Computed values

Calculations on FeIrCuZn in F-43m with optB88-vdW yield a magnetic moment per atom of 0.79 Bohr magnetons per atom.

With PBEsol, we obtain for Al$_4$N$_3$P in Cm, No. 8 (with the lattice vectors of Ga$_4$N$_3$P) (remark: doubtful: the gap is so narrow that the bands may be crossed or inverted) a calculated lowest direct bandgap of 0.122 eV.

With r2SCAN, we obtain for IrMn in P4/mmm, No. 123 ([110]–[001] shear strain: +3.6%) a mean density of states in a window of roughly ±0.4 eV centred on E$_F$ of 1.107 states/eV per atom, an energy relative to the unstrained structure of 8.530 meV atom⁻¹ and a shearing stress (τ) of 5.524 GPa.

With PBEsol, we obtain for Co$_2$PtNi in Pmma, No. 51 (pressurized to 2 GPa) a lattice parameter along the a axis of 3.617 Å, a unit-cell edge length b of 3.563 Å, a c lattice constant of 7.176 Å, a density ρ of 13.35 g/cm^3, a mean nearest-neighbour (NN) spacing of 2.465 Å and a minimum first-shell distance around Ni of 2.526 Å.

With r2SCAN+D3(BJ), we obtain for C$_2$H$_6$Zn in P2$_1$/c, No. 14 (pressurized to 1 GPa) a maximum first-shell Zn–neighbour separation r$_{max}$ of 1.929 Å and a volumetric change of -8.188 %.

With LDA, we obtain for MgMnF$_6$ in Fm$\bar{3}$m, No. 225 (uudd state) a magnetic moment per atom of 0.00 Bohr magnetons per atom.

With r2SCAN, we obtain for yttrium pyrosilicate in Fd$\bar{3}$m, No. 227 (+1% axial strain in the [110] direction) (remark: doubtful) an average electron effective mass of 1.37 m0.

Calculations on V$_2$NiAl$_2$B$_2$ in Cmmm, No. 65 (-1% isotropic strain within the (001) plane) with r2SCAN yield a mean density of states in a window of roughly ±0.2 eV centred on E$_F$ of 0.575 states/eV per atom, an energy relative to the unstrained structure of 2.636 meV atom⁻¹ and a mean in-plane stress (negative in compression) of -4.025 GPa.